Simulation summary

Q: What does r2SCAN+rVV10 give for Sc3Rh2Ag (space group P4/mmm)?
A: The atomic volume is 17.6 Å3/atom.

Q: What does r2SCAN+D4 give for Sr3BAsO3 (space group P63/mmc)?
A: The average electron effective mass is 0.28 mₑ.